DFT results

ordered Hf0.5Zr0.5O2 (Pc), tungsten-vacancy pair (W(Hf)–Va(Zr)), polar orthorhombic phase, Hf and Zr in alternate (001) planes, charge 0, atom: O with 1 O at 1.49 Å and 1 Hf at 2.11 Å, 1.7 Å from the defect by HSE06 ΔSCF on r2SCAN geometries (remark: such values missed their lab check) => O 1s core-level shift relative to the same site in the perfect crystal 1.53 eV, O 1s XPS chemical shift vs. the mean of all oxygen sites in the defect-free crystal 1.29 eV
O-precovered Ru(0001) (0.25 ML, hcp sites, 2×2), O atom (bonded to S, and to Ru of the surface) of intact adsorbed SOCl2, coverage 0.99 per nm² by RPBE ΔSCF on r2SCAN+rVV10 geometries (remark: not checked against measurements; at best metastable, as a reacted form is lower) => ΔBE(O 1s) vs. O bonded to S in SOCl2(g) (adsorbate-free surface work function Φ added) -2.28 eV
amorphous multicomponent oxide with In, Ga and Zn cations in a mole ratio of 4:1:1, O atom (neighbours In at 2.09 Å (which has 6 O), In at 2.10 Å (5 O), In at 2.11 Å (6 O)), defect-free, quenched sample 5 by LAK ΔSCF on r2SCAN geometries (remark: not checked against measurements; a learned potential made the glass) => core-electron binding energy shift ΔCEBE of O 1s from the O mean in the defect-free film -0.39 eV
amorphous ternary oxide containing indium and zinc in a mole ratio of 1 to 1, O atom (of a hydroxyl; neighbours Zn at 2.03 Å (which has 4 O), In at 2.22 Å (6 O), In at 2.41 Å (5 O); H at 0.980 Å; 0.98 Å from the defect) at interstitial H (charge +1; as a hydroxyl; nearest metals In at 2.4 Å, Zn at 2.4 Å, In at 2.7 Å, Zn at 2.7 Å and In at 2.7 Å) by LAK ΔSCF on r2SCAN geometries (remark: a learned potential made the glass; without the cell's charged background, about 0.2 eV higher per unit of positive charge) => core-electron binding energy shift ΔCEBE of O 1s from the O mean in the defect-free film 1.76 eV
amorphous HfO2/monolayer MoS2 stack, O atom (bonded to 2 Hf at 1.96 to 1.98 Å with an angle of 136°; 3.1 Å from the defect's centre; 2.1 Å into the amorphous HfO2 from the interface) at an O dangling bond (backed by three Hf) (charge -1; 2.0 Å into the amorphous HfO2 from the interface) in a stack by PBEsol ΔSCF on HSE06+D3(BJ) geometries (remark: atoms' shifts narrowly missed their lab check; one small model of the interface) => ΔE_B(O 1s) referenced to the average line position inside the a-HfO2 layer without the defect -1.04 eV, initial-state component of the O 1s binding-energy shift, referenced to the average peak position inside the pristine a-HfO2 -0.90 eV, final-state contribution to the O 1s core-level shift relative to the mean line inside defect-free amorphous HfO2 -0.14 eV
amorphous ternary oxide containing gallium and zinc in a mole ratio of 2 to 1, O atom (of those within 4 Å) whose 1s level changes most at an O vacancy (charge 0) by LAK ΔSCF on r2SCAN geometries (remark: not checked against measurements; a learned potential made the glass; some sites include a lasting rearrangement of the glass) => site-averaged oxygen 1s core-electron binding energy shift (ΔCEBE) for the 3 sites bonded to 1 gallium and 3 zinc atoms, relative to the oxygen mean in the defect-free film 0.07 eV
bare α-Al2O3(0001), O atom (in C11H10Co2O5; bonded to C; one of 5 alike) of the adsorbed product of the step CCTBA → CO* + C11H10Co2O5* (CCTBA dissociates at its Co-C bond), coverage 0.73 per nm² by r2SCAN ΔSCF on r2SCAN+rVV10 geometries (remark: not checked against measurements; the product may have lower forms; less sure, as electrons probably drifted into a level that the hole pulls down) => core-level O 1s binding-energy shift (relative to O bonded to C in gaseous CCTBA) -1.24 eV, final-state (screening) part of the O 1s shift (relative to O bonded to C in gaseous CCTBA) -0.96 eV
amorphous InGa3Zn2O8 capped with amorphous Al2O3, O atom (bonded to 1 Al at 1.78 Å, 1 Ga at 1.88 Å and 1 In at 2.23 Å; 2.0 Å from the defect's centre; 0.5 Å into the amorphous InGa3Zn2O8 from the interface) at an O vacancy (charge 0; 0.2 Å into the amorphous InGa3Zn2O8 from the interface) in a stack by r2SCAN ΔSCF on HSE06 geometries (remark: atoms' shifts narrowly missed their lab check; one small model of the interface) => ΔE_B(O 1s) referenced to the average line position inside the a-InGa3Zn2O8 layer without the defect -0.15 eV
clean monoclinic HfO2(-111) slab, O atom (bonded to C, and to Hf of the surface) of intact adsorbed CF3COOH, coverage 0.76 per nm² by HSE06 ΔSCF on r2SCAN+rVV10 geometries (remark: not checked against measurements; at best metastable, as a reacted form is lower; a bond of the surface opens) => chemical shift ΔE_b of the oxygen 1s binding energy relative to oxygen bonded to carbon in CF3COOH vapour -2.81 eV
pristine molybdenum (110) substrate, O atom (in Cl3OW; bonded to W, and to Mo of the surface) of reacted WOCl4 (split into Cl3OW (on Mo) and Cl (on Mo)), coverage 0.89 per nm² by RPBE ΔSCF on r2SCAN+rVV10 geometries (remark: not checked against measurements; other products may be lower) => ΔBE(O 1s) vs. O bonded to W in WOCl4(g) (adsorbate-free surface work function Φ added) -3.97 eV
amorphous ternary oxide containing gallium and zinc in a mole ratio of 1 to 5, O atom (neighbours Zn at 1.79 Å (which has 3 O), Zn at 1.91 Å (4 O), Zn at 1.91 Å (4 O); 3.02 Å from the defect) at an O vacancy (charge 0; the missing O was bonded to 1 Ga and 2 Zn; nearest metals Ga at 1.5 Å, Zn at 1.5 Å, Zn at 2.2 Å, Zn at 3.2 Å and Zn at 3.6 Å) by r2SCAN ΔSCF (remark: not checked against measurements; a learned potential made the glass) => core-electron binding energy shift ΔCEBE of O 1s from the O mean in the defect-free film -0.46 eV
amorphous ternary oxide containing indium and gallium in a mole ratio of 1 to 2, O atom (neighbours Ga at 1.86 Å (which has 4 O), Ga at 1.89 Å (5 O), In at 2.10 Å (5 O); 2.72 Å from the defect) at an O vacancy (charge 0; the missing O was bonded to 2 Ga; nearest metals Ga at 1.6 Å, Ga at 1.7 Å, Ga at 2.6 Å, In at 3.3 Å and In at 3.5 Å) by r2SCAN ΔSCF (remark: not checked against measurements; a learned potential made the glass) => core-electron binding energy shift ΔCEBE of O 1s from the O mean in the defect-free film 0.12 eV
amorphous ternary oxide containing gallium and zinc in a mole ratio of 1 to 1, O atom (of a hydroxyl; neighbours Ga at 1.86 Å (which has 4 O), Zn at 2.16 Å (4 O), Zn at 2.20 Å (4 O); H at 1.046 Å; 1.05 Å from the defect) at interstitial H (charge -1; as a hydroxyl; nearest metals Ga at 2.3 Å, Zn at 2.4 Å, Zn at 2.6 Å, Zn at 2.7 Å and Zn at 2.9 Å) by HSE06 ΔSCF on r2SCAN geometries (remark: a learned potential made the glass; metals trap two of the electrons; without the cell's charged background, about 0.2 eV higher per unit of positive charge) => core-electron binding energy shift ΔCEBE of O 1s from the O mean in the defect-free film 1.07 eV
amorphous ternary oxide containing indium and gallium in a mole ratio of 1 to 1, O atom (neighbours Ga at 2.01 Å (which has 5 O), In at 2.12 Å (5 O), In at 2.16 Å (5 O), In at 2.32 Å (5 O); 2.4 Å from the defect) at an O vacancy (charge +2; the missing O was bonded to 1 In and 2 Ga; nearest metals Ga at 1.9 Å, Ga at 2.1 Å, In at 2.4 Å, In at 3.4 Å and In at 3.6 Å) by LAK ΔSCF on r2SCAN geometries (remark: not checked against measurements; a learned potential made the glass; without the cell's charged background, about 0.2 eV higher per unit of positive charge) => core-electron binding energy shift ΔCEBE of O 1s from the O mean in the defect-free film 0.75 eV
Al2O3 on Ga-terminated GaAs(001), O atom (bonded to 2 Ga at 1.85 to 1.90 Å and 1 Al at 1.89 Å; 1.9 Å from the defect's centre; 0.1 Å into the amorphous Al2O3 from the interface) at a Ga dangling bond (backed by two As and one O) (charge +1; 1.1 Å into the GaAs from the interface) in a stack by r2SCAN ΔSCF on HSE06 geometries (remark: atoms' shifts narrowly missed their lab check; one small model of the interface) => O 1s binding energy shift with respect to the same atom without the defect 0.55 eV
amorphous In-Ga-Zn oxide (In:Ga:Zn = 2:3:1), O atom (neighbours Ga at 2.01 Å (which has 4 O), Zn at 2.07 Å (4 O), In at 2.18 Å (4 O), In at 2.25 Å (6 O); 1.93 Å from the defect) at an O vacancy with one H 4.2 Å away (charge -1; as H on metal; the missing O was bonded to 2 In and 2 Ga; the metals nearest to the vacant site are In at 1.6 Å, Zn at 1.8 Å, Ga at 1.9 Å, Ga at 3.1 Å and Ga at 3.6 Å) by HSE06 ΔSCF on r2SCAN geometries (remark: not checked against measurements; a learned potential made the glass; it may ionize in a larger cell; metals trap two of the electrons, and in HSE06 such forms are almost never as stable as charge +1; without the cell's charged background, about 0.2 eV higher per unit of positive charge) => core-electron binding energy shift ΔCEBE of O 1s from the O mean in the defect-free film -1.12 eV
amorphous Ga-Zn oxide (Ga:Zn = 5:1), O atom (neighbours Ga at 1.85 Å (which has 4 O), Ga at 1.88 Å (4 O), Ga at 1.93 Å (4 O); 2.43 Å from the defect) at an O vacancy (charge +2; the missing O was bonded to 3 Ga; nearest metals Ga at 2.0 Å, Ga at 2.1 Å, Ga at 2.7 Å, Ga at 2.7 Å and Zn at 3.2 Å) by r2SCAN ΔSCF (remark: not checked against measurements; a learned potential made the glass; without the cell's charged background, about 0.2 eV higher per unit of positive charge) => core-electron binding energy shift ΔCEBE of O 1s from the O mean in the defect-free film 0.88 eV
amorphous Al2O3 on amorphous InGaZnO4, O atom (bonded to 1 Ga at 1.84 Å, 1 Zn at 1.98 Å and 1 In at 2.04 Å; 2.6 Å from the defect's centre; 6.4 Å into the amorphous InGaZnO4 from the other interface) at an O vacancy with added F (charge +1; 6.3 Å into the amorphous InGaZnO4 from the interface) in a stack by PBEsol ΔSCF on HSE06 geometries (remark: atoms' shifts narrowly missed their lab check; one small model of the interface) => O 1s binding energy shift with respect to the same atom without the defect 0.65 eV, ΔE_B^initial(O 1s) vs. the same atom without the defect 0.51 eV, final-state term of ΔE_B(O 1s) relative to the same atom in the defect-free model 0.14 eV
HfO2 (monoclinic, (001) orientation) on SiO2 (amorphous), O atom (bonded to 1 H at 0.96 Å and 2 Hf at 2.12 to 2.16 Å; bonded to the added H; 0.2 Å into the monoclinic HfO2 from the interface) at an O vacancy with added 2 H (charge +4; 0.1 Å into the amorphous SiO2 from the interface) in a stack by HSE06 ΔSCF (remark: atoms' shifts narrowly missed their lab check; one small model of the interface; the passivant doesn't stay bonded at the defect) => O 1s binding energy shift with respect to the same atom without the defect 4.08 eV
amorphous ternary oxide containing indium and zinc in a mole ratio of 1 to 3, O atom (neighbours Zn at 2.01 Å (which has 4 O), Zn at 2.04 Å (3 O), Zn at 2.05 Å (4 O), Zn at 2.10 Å (4 O), Zn at 2.44 Å (5 O); 3.21 Å from the defect) at an O vacancy with one H 2.2 Å away (charge -1; as H on metal; the missing O was bonded to 1 In and 3 Zn; the metals nearest to the vacant site are Zn at 1.6 Å, In at 1.9 Å, Zn at 2.1 Å, Zn at 2.2 Å and Zn at 3.2 Å) by HSE06 ΔSCF on r2SCAN geometries (remark: not checked against measurements; a learned potential made the glass; the structure isn't a minimum in HSE06; it may ionize in a larger cell; metals trap two of the electrons, and in HSE06 such forms are almost never as stable as charge +1; without the cell's charged background, about 0.2 eV higher per unit of positive charge) => core-electron binding energy shift ΔCEBE of O 1s from the O mean in the defect-free film -0.50 eV
amorphous HfO2 on amorphous Al2O3, O atom (bonded to 3 Al at 1.84 to 1.92 Å and 1 Hf at 2.53 Å; 1.3 Å into the amorphous Al2O3 from the interface) in a stack by r2SCAN ΔSCF on HSE06 geometries (remark: atoms' shifts narrowly missed their lab check; one small model of the interface) => O 1s core-level shift with respect to the mean binding energy in the a-Al2O3 interior 0.02 eV
amorphous Al2O3 on amorphous InGaZn4O7, O atom (bonded to 1 H at 0.98 Å and 2 Al at 1.80 to 1.86 Å; bonded to the added H; 3.1 Å into the amorphous Al2O3 from the interface) at an O vacancy with added H (charge +3; 3.7 Å into the amorphous Al2O3 from the interface) in a stack by PBEsol ΔSCF on HSE06 geometries (remark: atoms' shifts narrowly missed their lab check; one small model of the interface; includes a wider rearrangement of the stack; atoms move off their sites; the passivant doesn't stay bonded at the defect; a lower structure may be missing) => ΔE_B(O 1s) referenced to the average line position inside the a-Al2O3 layer without the defect 2.52 eV, initial-state component of the O 1s binding-energy shift, referenced to the average peak position inside the pristine a-Al2O3 2.12 eV, final-state contribution to the O 1s core-level shift relative to the mean line inside defect-free amorphous Al2O3 0.40 eV
bare hexagonal La2O3(0001), surface O atom (bonded to 3 La, and to Si of the adsorbate; 0.5 Å above the adsorbate-free surface's top heavy atom) beside reacted SiHMe3 (split into C3H9Si (on O) and H (on La)), coverage 0.83 per nm² by r2SCAN ΔSCF on r2SCAN+rVV10 geometries (remark: its lab check passed, but had no case like this; the substrate's O line converged slowly; other products may be lower; a little less sure, as it converged slowly) => O 1s binding energy shift relative to the substrate peak 1.96 eV, relaxation contribution to the O 1s chemical shift with respect to the substrate peak 0.82 eV
amorphous Ta2O5 between TiN(001) electrodes with 5.2 more O per nm², O atom (bonded to 1 H at 0.97 Å, 1 Ti at 2.06 Å and 1 Ta at 2.13 Å; bonded to the added H; 2.0 Å into the amorphous Ta2O5 from the electrode's outer plane) at interstitial H (2.4 Å into the amorphous Ta2O5 from the electrode's outer plane) in a stack by PBEsol ΔSCF on r2SCAN geometries (remark: atoms' shifts narrowly missed their lab check; one small model of the interface) => O 1s binding energy shift with respect to the same atom without the defect 1.66 eV, ΔE_B^initial(O 1s) vs. the same atom without the defect 0.58 eV, final-state term of ΔE_B(O 1s) relative to the same atom in the defect-free model 1.08 eV
amorphous multicomponent oxide with In, Ga and Zn cations in a mole ratio of 1:1:4, O atom (neighbours Ga at 1.90 Å (which has 4 O), Zn at 2.03 Å (4 O), Zn at 2.14 Å (4 O), In at 2.17 Å (4 O)), defect-free, quenched sample 6 by HSE06 ΔSCF on r2SCAN geometries (remark: not checked against measurements; a learned potential made the glass) => core-electron binding energy shift ΔCEBE of O 1s from the O mean in the defect-free film 0.36 eV
SiO2 on Si(001), O atom (bonded to 2 Si at 1.64 Å with an angle of 145°; 5.0 Å from the defect's centre; 0.7 Å into the Si from the interface) at P on Si's site with added H (charge 0; 3.2 Å into the Si from the interface) in a stack by PBEsol ΔSCF on HSE06 geometries (remark: atoms' shifts narrowly missed their lab check; one small model of the interface) => O 1s binding energy shift with respect to the same atom without the defect 0.02 eV, ΔE_B^initial(O 1s) vs. the same atom without the defect 0.04 eV, final-state term of ΔE_B(O 1s) relative to the same atom in the defect-free model -0.02 eV
amorphous ternary oxide containing indium and gallium in a mole ratio of 3 to 1, O atom (neighbours Ga at 1.85 Å (which has 4 O), In at 2.12 Å (5 O), In at 2.14 Å (7 O)), defect-free, quenched sample 5 by LAK ΔSCF on r2SCAN geometries (remark: not checked against measurements; a learned potential made the glass) => core-electron binding energy shift ΔCEBE of O 1s from the O mean in the defect-free film 0.01 eV
amorphous Al2O3 on amorphous SiO2, O atom (bonded to 1 Si at 1.70 Å and 2 Al at 1.78 to 1.86 Å; 4.0 Å from the defect's centre; 0.6 Å into the amorphous Al2O3 from the interface) at an O vacancy with added 2 H (charge +4; 2.4 Å into the amorphous Al2O3 from the interface) in a stack by PBEsol ΔSCF on HSE06 geometries (remark: atoms' shifts narrowly missed their lab check; one small model of the interface; includes a wider rearrangement of the stack; an unsure alignment; atoms move off their sites; the passivant doesn't stay bonded at the defect) => ΔE_B(O 1s) referenced to the average line position inside the a-Al2O3 layer without the defect 2.20 eV, initial-state component of the O 1s binding-energy shift, referenced to the average peak position inside the pristine a-Al2O3 1.98 eV, final-state contribution to the O 1s core-level shift relative to the mean line inside defect-free amorphous Al2O3 0.22 eV
amorphous Al2O3 layer between (110)-oriented molybdenum electrodes with an additional 6.2 oxygen atoms per square nanometre, O atom (bonded to 2 Al at 1.72 to 1.88 Å and 1 Y at 2.17 Å; bonded to the added Y; 3.4 Å into the amorphous Al2O3 from the electrode's outer plane) at Y on Al's site (2.4 Å into the amorphous Al2O3 from the electrode's outer plane) in a stack by PBEsol ΔSCF on r2SCAN geometries (remark: atoms' shifts narrowly missed their lab check; one small model of the interface; the stack has a lower, rebuilt form) => O 1s binding energy shift with respect to the same atom without the defect -0.41 eV, ΔE_B^initial(O 1s) vs. the same atom without the defect -0.26 eV, final-state term of ΔE_B(O 1s) relative to the same atom in the defect-free model -0.15 eV
amorphous Al2O3 capped with amorphous ZrO2, O atom (bonded to 1 Al at 1.86 Å and 2 Zr at 2.09 to 2.14 Å; 0.3 Å from the defect's centre; 0.1 Å into the amorphous ZrO2 from the interface) at an O vacancy (charge +2; 0.1 Å into the amorphous Al2O3 from the interface) in a stack by r2SCAN ΔSCF on HSE06 geometries (remark: atoms' shifts narrowly missed their lab check; one small model of the interface; includes a wider rearrangement of the stack; atoms move off their sites; the defect has rebonded away from its first site) => O 1s binding energy shift with respect to the same atom without the defect 1.53 eV
fluorinated bixbyite Y2O3(111) surface (3.1 bridging F/nm²), O atom (in ClMoO2; bonded to Mo) of reacted MoO2Cl2 (split into ClMoO2 (on O and Y) and Cl (on Y)), coverage 0.52 per nm² by HSE06 ΔSCF on r2SCAN+rVV10 geometries (remark: not checked against measurements; other products may be lower; less sure, as electrons probably drifted into a level that the hole pulls down) => chemical shift ΔE_b of the oxygen 1s binding energy relative to oxygen bonded to molybdenum in MoO2Cl2 vapour -2.01 eV
am-Ga2O3, O atom (of a hydroxyl; neighbours Ga at 1.89 Å (which has 4 O), Ga at 1.92 Å (4 O); H at 0.973 Å; 0.97 Å from the defect) at interstitial H (charge +1; as a hydroxyl; nearest metals Ga at 2.4 Å, Ga at 2.5 Å, Ga at 2.7 Å, Ga at 3.0 Å and Ga at 3.5 Å) by r2SCAN ΔSCF (remark: a learned potential made the glass; includes a lasting rearrangement of the glass; without the cell's charged background, about 0.2 eV higher per unit of positive charge) => core-electron binding energy shift ΔCEBE of O 1s from the O mean in the defect-free film 1.64 eV